Computed values

Within HSE06 on r2SCAN geometries, a Ga atom (bonded to 4 O; 3.82 Å from the defect) at an O vacancy holding one H (charge -1; as H on metal; the missing O was bonded to 1 In, 1 Ga and 2 Zn; nearest metals Zn at 1.7 Å, Ga at 2.0 Å, Zn at 2.3 Å, In at 2.5 Å and Zn at 3.2 Å) in low-density amorphous InGaZnO4 (4.75 g/cm³) (remark: such values missed their lab check; a learned potential made the glass; it may ionize in a larger cell; metals trap two of the electrons, and in HSE06 such forms are almost never as stable as charge +1) is found to have a ⁷¹Ga quadrupolar coupling constant C_Q of 18.9 MHz.